First-principles data

Compound; Space group; Theory; Crystal density [g cm⁻³]; Mean distance to the closest neighbouring atom [Å]; a-axis length [Å]; c [Å]; Closest interatomic contact involving lead [Å]
O₆PbSr₂Ti; I4/m; PBEsol; 6.633; 2.099; 5.659; 8.227; 2.150